{"formula": "trigonal In2AlN2As", "sg": "P3m1", "case": "S atom occupying an As lattice site, 1 out of 4", "xc": "r²SCAN+SOC", "density of states within about 0.4 eV of the Fermi level [states/eV per atom]": 0.065}
{"formula": "orthorhombic magnesium iridium phosphide MgIrP", "sg": "Pnma", "xc": "r2SCAN", "density of states within about 0.4 eV of the Fermi level [states/eV per atom]": 0.297}
{"formula": "famatinite (Cu3SbS4)", "case": "In atom occupying a Cu lattice site (site 2 of 2), 1 out of 12", "xc": "SOGGA", "density of states within about 0.4 eV of the Fermi level [states/eV per atom]": 0.364}
{"formula": "TiNbMnRu", "sg": "P4mm", "case": "Re substituting for Mn, 1 in 8", "xc": "HSE06", "density of states within about 0.4 eV of the Fermi level [states/eV per atom]": 0.222}
{"formula": "orthorhombic scandium tin sulfide Sc4SnS3", "sg": "Cmmm", "xc": "HISS", "density of states within about 0.4 eV of the Fermi level [states/eV per atom]": 0.322}
{"formula": "cubic BaMnIn3 intermetallic", "sg": "Pm-3m", "xc": "HSE06", "density of states within about 0.4 eV of the Fermi level [states/eV per atom]": 0.509, "spin polarisation near the Fermi level [%]": -9.78, "largest spin moment on one atom [μB]": 3.334}
{"formula": "tetragonal nickel gallium oxide Ni2GaO4", "sg": "I4_1/amd", "case": "Co atom occupying a Ni lattice site, 1 out of 8", "xc": "r²SCAN+rVV10", "density of states within about 0.4 eV of the Fermi level [states/eV per atom]": 0.356, "spin polarisation near the Fermi level [%]": 86.81, "net spin moment of the cell [μB]": 11, "largest spin moment on one atom [μB]": 1.463}
{"formula": "orthorhombic nickel tin antimonide Ni2SnSb", "sg": "Pbcm", "xc": "HSE06", "density of states within about 0.4 eV of the Fermi level [states/eV per atom]": 0.376}
{"formula": "YbNi2B2C", "sg": "I4/mmm", "xc": "r²SCAN+SOC", "remark": "doubtful: the average over energy may be far from the value at the Fermi level itself, and can even change the other way", "density of states within about 0.4 eV of the Fermi level [states/eV per atom]": 1.545}
{"formula": "trigonal scandium niobium boride ScNb2B6", "sg": "P-31m", "xc": "HSE06", "density of states within about 0.4 eV of the Fermi level [states/eV per atom]": 0.194}
{"formula": "monoclinic Ag4Zn intermetallic", "sg": "C2/m", "xc": "BEEF-vdW", "density of states within about 0.4 eV of the Fermi level [states/eV per atom]": 0.272}
{"formula": "TaW6Mo", "sg": "Cmmm", "case": "Cr substituting for Mo, 1 in 4", "xc": "PBEsol", "density of states within about 0.4 eV of the Fermi level [states/eV per atom]": 0.432}